Calculated properties

formula & space group & functional & result \\
\hline
Tl3Ho5 & Cmmm & r²SCAN & density 10.64 g/cm³; energy above competing phases 110 meV/atom; states at Fermi level 0.70 per eV per atom \\
SnI2 & Pnma & r2SCAN+rVV10 & binding energy of chains 220 meV/Å \\
Ca2GeSiN4 & Pc & r²SCAN & volume 13 Å³/atom \\
Bi4Cu3La3 & I-43d & HSE06 & formation energy -0.8 eV/atom \\